Computed values

At the r²SCAN molecular dynamics level, the recoil ejection of AsCl from the surface of initially bare GaAs(110), then modified (added Cl: 1.5 per nm²) (kick along the outward normal to the group AsCl as a whole, which has 3 As-Ga bonds to the surface and whose As lies 1.99 Å below the highest atom, 1.35 nm² cell at 0 K, one trajectory after a recoil of 6.19 eV) shows a maximum pull-back force F_max(AsCl) of 2.60 eV/Å, a Δz of AsCl at F_max of 1.03 Å, a polar angle of the AsCl flight direction upon escape from the surface of 55 deg, a translational kinetic energy of AsCl parallel to the surface at the moment of escape of 0.36 eV, a rovibrational kinetic energy of AsCl as it clears the surface of 0.12 eV and a slab kinetic energy as AsCl clears the surface of 1.07 eV.